Simulation summary

* Ni3V2O8 in P21/c, monoclinic: r2SCAN ρ 4.67 g cm⁻³, energy relative to competing phases 60 meV per atom, energy of cohesion 5.45 eV atom⁻¹ [measured: Ni3V2O8 (Cmce): density = 4.86 g/cm³ (powder, X-ray density, X-ray and neutron diffraction)]
* Ag4BeF4 in I-42m, tetragonal: HSE06 magnetization M 0.00 μB/atom
* Cd2NiWO6 in R-3: r2SCAN+U calculated minimum direct band gap 2.89 eV
* YFeCo in Imma, orthorhombic: PBEsol ρ 7.49 g cm⁻³, density of states at the Fermi level 0.96 per eV per atom
* BaCu4AlGe3 in Cmcm, orthorhombic: r2SCAN magnetization M 0.00 μB/atom
* FrRa2SbBr2 in P-3m1, trigonal: r2SCAN+rVV10 magnetization M 0.00 μB/atom
* Y2Co15Zn2 in R-3m, rhombohedral, double counting: fixed, kelvin: 600: PBEsol+DMFT at 600 K with a fixed double counting, paramagnetic DMFT bandgap Eg in the PM phase 0.0 eV, m*/m_band (DMFT) 2.2, γ_DMFT per f.u. 285.6 mJ/(mol K²), largest PM-state long-lived site magnetic moment along one axis calculated with DMFT 0.7 Bohr magnetons, largest unscreened (instantaneous) local moment along one axis within DMFT 1.58 Bohr magnetons
* LiSn2As2 in R-3m: rev-vdW-DF2 interlayer slip barrier per unit area 16.24 meV/Å², interlayer sliding barrier (at the harder gap if there are two) 16.24 meV/Å²